Task: estimate the PET-MAD-S 1.6 (machine-learned potential) result for Hf4N3 (space group #139).
Answer: formation energy -1.69 eV/atom